Ge5Si2C in P3m1, no. 156
functional: PBEsol
remark: doubtful
electronic DOS in a window of about ±0.2 eV centered on the Fermi energy: 0.089 states/eV per atom

NaCl-type tin selenide
functional: r2SCAN
lattice constant a: 6.009 Å
volumetric mass density: 6.051 g/cm3
mean nearest-neighbour (NN) spacing: 3.005 Å
mean interatomic distance between tin and its 6 nearest neighbouring atoms: 3.005 Å
expt.: a = 6.02 Å (cF8); SnSe (Pnma): density 6.17 g/cm³ (273 K)

CoTiSi in P-62m, no. 189, (10-10) face, 10.4 Å film
functional: r2SCAN
vacuum work function: 4.0 eV

CaAlSi, (11-20) film, about 10 Å thick (on the ordered crystal's own axes)
functional: r2SCAN
electronic DOS in a window of about ±0.2 eV centered on the Fermi energy: 0.410 states/eV per atom

yttrium niobate in P21, no. 4, (1 0 0) face, 15.3 Å film
functional: PBEsol
IP: 6.8 eV

In2PSb in P3m1, no. 156, (11-20) face, 8.7 Å film
functional: PBE
theoretical E_g (direct): 1.166 eV

Bi2Pd in I4/mmm, neutral Bi-on-Pd antisite, under -1.2% of biaxial strain in the (001) plane, 27-atom cell
functional: PBE+D3(BJ)
electronic DOS in a window of about ±0.4 eV centered on the Fermi energy: 0.433 states/eV per atom

HZO in Pmmn, no. 59, (1 0 0) face, 5.4 Å film
functional: PBEsol
mean nearest-neighbour (NN) spacing: 2.062 Å
z_max − z_min of the slab's atomic positions: 3.807 Å
shortest interatomic distance: 2.021 Å

CdO in F-43m, (110) surface, 3.6 Å film
functional: PBE
IP: 5.7 eV

akimotoite (MgSiO3) in R-3, (10-11) surface, 3.9 Å film
functional: LDA
mean nearest-neighbour (NN) spacing: 1.728 Å
z_max − z_min of the slab's atomic positions: 3.180 Å
shortest interatomic distance: 1.620 Å

ScBi2FeO6 in R3
functional: PBE
lattice constant a: 5.712 Å
c: 14.41 Å

Al4As3Sb in P3m1, no. 156, point defect Vac_As× (site 3 of 3), 32-atom cell
functional: rSCAN
remark: doubtful
total magnetic moment per cell: 0.333 Bohr magnetons
largest on-site spin moment: 0.018 Bohr magnetons